Simulation summary

## clean cobalt (0001) surface, ordered monolayer of the amine C8H19N (R-NH2 → RNH2*, R = octyl)
rev-vdW-DF2 results
remark: this kind of calculation missed its lab check
packing density with the lowest energy per molecule (out of 3.81, 4.76 and 5.44): 3.81 molecules/nm²

## unfunctionalized TiN(100), ordered monolayer of the thiol C10H5F17S (R-SH → RS* + ½ H2, R = 1H,1H,2H,2H-perfluorodecyl)
optB88-vdW on rev-vdW-DF2 geometries results
remark: this kind of calculation missed its lab check
packing density with the lowest energy per molecule (out of 2.8, 3.2 and 3.74): 3.20 molecules/nm²

## clean molybdenum (110) surface, ordered monolayer of the phosphonic acid C18H39O3P (R-PO(OH)2 → RPO3H* + ½ H2, R = octadecyl)
BEEF-vdW on rev-vdW-DF2 geometries results
remark: this kind of calculation missed its lab check
packing density with the lowest energy per molecule (out of 3.58, 4.09 and 4.77): 4.77 molecules/nm²

## clean copper (100) surface, ordered monolayer of the thiol C12H23F3S (R-SH → RS* + ½ H2, R = 12,12,12-trifluorododecyl)
r²SCAN+rVV10 on rev-vdW-DF2 geometries results
remark: this kind of calculation missed its lab check; without the metal adatoms that real thiolates bind
packing density with the lowest energy per molecule (out of 3.16, 3.94 and 4.51): 3.94 molecules/nm²